{"formula": "KInIBr2", "sg": "P1, no. 1", "xc": "r²SCAN+D3(BJ)", "ΔE_mix vs. R3 KInI3 and R3 KInBr3 [meV atom⁻¹]": 2.650}